DFT results

* disilicon tritelluride (space group P-31m, no. 162): TM density of states within about 0.2 eV of the Fermi level 0.366 states/eV per atom
* Ca2ZnSn2 (space group C2/m): r2SCAN density of states within about 0.2 eV of the Fermi level 0.227 states/eV per atom
* NiCoSi2 (space group P21, no. 4), [010], [001] shear strain component = +1.8%: r2SCAN density of states within about 0.2 eV of the Fermi level 0.389 states/eV per atom, energy relative to the unstrained cell 1.163 meV/atom, shear stress 1.908 GPa
* NiRu2W3 (space group P4/mmm, no. 123): PBEsol density of states within about 0.2 eV of the Fermi level 0.911 states/eV per atom, shear modulus (Hill average) 139.3 GPa, Young's modulus (Hill average) 363.2 GPa, elastic constant C11 567.0 GPa, elastic constant C12 129.2 GPa, elastic constant C13 235.7 GPa
* MoNbHfS6 (space group R3, no. 146): LDA (remark: not the ground state) density of states within about 0.2 eV of the Fermi level 0.542 states/eV per atom, largest spin moment on one atom 0.000 μB
* Al2CuRuCo (space group P4mm, no. 99), [001], [100] shear strain component = +3.6%: r²SCAN+rVV10 density of states within about 0.2 eV of the Fermi level 0.650 states/eV per atom, energy relative to the unstrained cell 6.940 meV/atom, shear stress 5.055 GPa
* Al6CuRu2 (space group C2/m, no. 12), at a pressure of 5 GPa: PBEsol density of states within about 0.2 eV of the Fermi level 0.203 states/eV per atom
* W2Mo3N5 (space group P-6m2): PBEsol density of states within about 0.2 eV of the Fermi level 0.575 states/eV per atom
* V (space group Im-3m), +1.5% uniaxial strain along [111]: r2SCAN density of states within about 0.2 eV of the Fermi level 1.702 states/eV per atom, mean Fermi velocity 4.075 10⁵ m/s, energy relative to the unstrained cell 0.506 meV/atom, uniaxial stress, positive in tension 0.897 GPa
* Cu3Au (space group P4/nmm, no. 129): PBEsol density of states within about 0.2 eV of the Fermi level 0.308 states/eV per atom
* AlFeRu2 (space group Fm-3m, no. 225), biaxial ε∥ = -0.8%, (110) plane: PBEsol (remark: not the ground state) density of states within about 0.2 eV of the Fermi level 0.713 states/eV per atom, mean Fermi velocity 3.193 10⁵ m/s, spin polarisation near the Fermi level 56.08 %, largest spin moment on one atom 2.581 μB, magnetocrystalline anisotropy (positive for an easy axis) -0.004 meV/atom, magnetocrystalline anisotropy per volume (positive for an easy axis) -0.051 MJ/m³
* Pb2RuLiO6 (space group R3, no. 146): AM05 density of states within about 0.2 eV of the Fermi level 0.391 states/eV per atom, spin polarisation near the Fermi level 13.76 %, largest spin moment on one atom 0.657 μB
* Zn2ZrHf5O2 (space group Amm2, no. 38), at a pressure of 4 GPa: r2SCAN density of states within about 0.2 eV of the Fermi level 0.545 states/eV per atom
* InPt2Lu2 (space group P4/mbm, no. 127): PBEsol (remark: doubtful) density of states within about 0.2 eV of the Fermi level 0.468 states/eV per atom
* gamma-molybdenum monocarbide, biaxial ε∥ = +1.5%, (0001) plane: HSE06 density of states within about 0.2 eV of the Fermi level 0.166 states/eV per atom, mean Fermi velocity 6.150 10⁵ m/s
* CuTi2Sb3 (space group P-4m2): LAK density of states within about 0.2 eV of the Fermi level 0.679 states/eV per atom